* Fe2Sc3B3O12 (Ia-3d): r2SCAN+U bulk modulus B 230 GPa
* O4PY (P6_422): DFT-r2SCAN density ρ 3.58 g cm⁻³, formation energy ΔEcp relative to the most competing phases 50 meV/atom, crystal binding energy relative to isolated atoms 6.40 eV atom⁻¹; vs measured: O4PY (xenotime, I41/amd): density 4.307 g/cm³ (298 K)
* cubic MgO6Pb2W: DFT-r2SCAN theoretical band-gap energy 2.81 eV
* CsF4Fe (P4/mmm): r2SCAN+U theoretical Eg (direct) 3.63 eV